Computed values

Compound & Symmetry & Case & Theory & Remark & Result \\
\hline
trigonal MoVSeTe₃ & P3m1 & - & DFT (PBE) & doubtful & DOS within ~0.2 eV of EF 0.170 states/eV per atom; spin polarization ratio near the Fermi energy -35.70 % \\
trigonal intermetallic AgCo₂ & P-3m1 & - & PW91 & - & DOS within ~0.2 eV of EF 0.679 states/eV per atom; Fermi velocity averaged over the Fermi surface 4.202 10⁵ m/s; spin polarization ratio near the Fermi energy -53.18 %; largest local spin magnetic moment μ_spin 1.756 Bohr magnetons \\
orthorhombic intermetallic Mg₃Zr₃Tl₂ & Amm2 & - & DFT (PBE) & - & DOS within ~0.2 eV of EF 0.752 states/eV per atom \\
Ta2WN3 & P-6 & - & SCAN & - & DOS within ~0.2 eV of EF 0.339 states/eV per atom \\
cubic intermetallic FeCoNi₂ & F-43m & - & revPBE & - & DOS within ~0.2 eV of EF 1.107 states/eV per atom; Fermi velocity averaged over the Fermi surface 2.252 10⁵ m/s; spin polarization ratio near the Fermi energy -70.58 %; largest local spin magnetic moment μ_spin 2.736 Bohr magnetons \\
monoclinic iron nickel arsenide Fe₃NiAs₄ & Pm & cell parameters taken from Fe₃NiP₄ & DFT (PBE) & - & DOS within ~0.2 eV of EF 0.376 states/eV per atom \\
trigonal hafnium tantalum tin sulfide HfTaSnS₆ & P3m1 & pressurized to 4 GPa & DFT-LDA & - & DOS within ~0.2 eV of EF 0.250 states/eV per atom \\
monoclinic intermetallic IrAgCdSn & P2₁ & (100) plane strained biaxially by +1.6%, remaining dimensions unchanged & revPBE & - & DOS within ~0.2 eV of EF 0.249 states/eV per atom \\
hexagonal close-packed lutetium & - & - & r2SCAN+D3(BJ) & - & DOS within ~0.2 eV of EF 1.631 states/eV per atom; Fermi velocity averaged over the Fermi surface 3.075 10⁵ m/s \\
trigonal cadmium tin phosphide & P3m1 & pressurized to 3 GPa & r2SCAN meta-GGA & - & DOS within ~0.2 eV of EF 0.104 states/eV per atom \\
tetragonal vanadium tungsten oxide VWO₅ & I4mm & cell parameters taken from ZrWO₅ & DFT (PBE) & - & DOS within ~0.2 eV of EF 0.394 states/eV per atom; spin polarization ratio near the Fermi energy 98.23 %; largest local spin magnetic moment μ_spin 1.159 Bohr magnetons \\
rhombohedral tantalum niobium carbide Ta₃Nb₂C₅ & R-3m & under biaxial strain of -1% in the (0001) plane & DFT (PBEsol) & - & DOS within ~0.2 eV of EF 0.328 states/eV per atom; total energy per atom referenced to zero strain 4.561 meV atom⁻¹; half-trace of the in-plane stress tensor (compression negative) -6.655 GPa \\
rutile VO2 & P42/mnm & - & DFT (PBEsol) & - & DOS within ~0.2 eV of EF 0.504 states/eV per atom; spin polarization ratio near the Fermi energy 82.94 %; largest local spin magnetic moment μ_spin 1.015 Bohr magnetons \\
rhombohedral Nb₂CSi & R-3m & - & DFT (PBE) & - & DOS within ~0.2 eV of EF 0.689 states/eV per atom; Fermi velocity averaged over the Fermi surface 4.676 10⁵ m/s \\
rhombohedral CuMnSeTe & R3m & - & DFT (PBE) & not the ground state & DOS within ~0.2 eV of EF 0.248 states/eV per atom; Fermi velocity averaged over the Fermi surface 7.348 10⁵ m/s; spin polarization ratio near the Fermi energy 79.47 %; largest local spin magnetic moment μ_spin 3.920 Bohr magnetons \\
cubic palladium monosilicide & Fm-3m & - & DFT-LDA & - & DOS within ~0.2 eV of EF 0.512 states/eV per atom; Fermi velocity averaged over the Fermi surface 9.637 10⁵ m/s; E − E(P213) 298.0 meV atom⁻¹ \\
orthorhombic hafnium titanium nitride HfTiN₂ & Pmmn & under biaxial strain of -1.5% in the (001) plane & DFT (PBE) & - & DOS within ~0.2 eV of EF 0.360 states/eV per atom; total energy per atom referenced to zero strain 8.764 meV atom⁻¹; half-trace of the in-plane stress tensor (compression negative) -8.833 GPa \\
trigonal intermetallic LiCu₂ & P-3m1 & cell parameters taken from LiAg₂ & PBEsol+D3(BJ) & - & DOS within ~0.2 eV of EF 0.358 states/eV per atom; Fermi velocity averaged over the Fermi surface 8.752 10⁵ m/s \\
tetragonal copper tin oxide CuSn₃O₄ & P4mm & under biaxial strain of +1.6% in the (001) plane & DFT-LDA & - & DOS within ~0.2 eV of EF 0.234 states/eV per atom \\
rhombohedral Ge₂Si₃C₃Sn₂ & R3m & under biaxial strain of +2% in the (0001) plane & DFT (PBEsol) & doubtful: the k-mesh, or the interpolation on it, may be too coarse & DOS within ~0.2 eV of EF 0.082 states/eV per atom \\
trigonal zirconium tungsten germanide ZrWGe & P3m1 & - & DFT (PBE) & - & DOS within ~0.2 eV of EF 0.536 states/eV per atom; Fermi velocity averaged over the Fermi surface 3.590 10⁵ m/s; Hill shear modulus 34.36 GPa; Hill Young's modulus EH 95.40 GPa; elastic constant C11 184.3 GPa; elastic constant C12 99.73 GPa \\
monoclinic intermetallic Ru₂Rh & C2/c & under uniaxial strain of -2.4% in the [001] direction & DFT-LDA & - & DOS within ~0.2 eV of EF 0.821 states/eV per atom; total energy per atom referenced to zero strain 11.60 meV atom⁻¹; applied uniaxial stress (σ > 0 for tension) -11.48 GPa \\
CuGaO2 & Cmc21 & at 7.5 GPa & DFT (PBEsol) & doubtful & DOS within ~0.2 eV of EF 0.081 states/eV per atom \\
orthorhombic Hf₂Zr₂CN₃ & Imm2 & under biaxial strain of +2% in the (010) plane & r2SCAN meta-GGA & - & DOS within ~0.2 eV of EF 0.257 states/eV per atom \\